Pd1 Se2 (Pa$\bar{3}$, #205), -0.8% [110] uniaxial strain
functional: GGA-PBEsol
near-Fermi-level density of states (DOS, window half-width ≈ 0.4 eV): 0.582 states/eV per atom
energy relative to the unstrained structure: 0.269 meV/atom
uniaxial tensile stress (negative in compression): -0.550 GPa